DFT results

- one Cs atom on free-standing monolayer 1H-MoSe2 with two neighbouring empty Se columns: HSE06+rVV10 on r2SCAN+rVV10 geometries (remark: not checked against measurements) barrier to pass through the sheet from where it lands 2.24 eV